First-principles data

r2SCAN+rVV10 predicts that V-doped 2H-MoSe2 (P63/mmc) with 2% of Mo sites substituted (3.2×10²⁰ cm⁻³) (bulk layered crystal, periodic array of neutral dopants, at the undoped r2SCAN+rVV10 lattice, site symmetry -6m2) (remark: not checked against measurements) has an avg. NN bond length at the V atom of 2.478 Å, an off-centre displacement of vanadium of 0.00 Å and a mean NN distance dNN of the replaced atom (undoped host) of 2.530 Å.
LAK gives oxygen vacancy in W(110)/a-HfO2/W(110) stack (within the amorphous HfO2 layer, d = 7.4 Å from the electrode's outermost plane, interface 1, 3 Hf neighbours, 8.8×10¹³ cm^-2) (remark: one site in one model; only metastable here) a defect charge state with EF aligned to the electrode Fermi level of 2 e and a Bader electrons gained by the electrode from the defect of 0.75.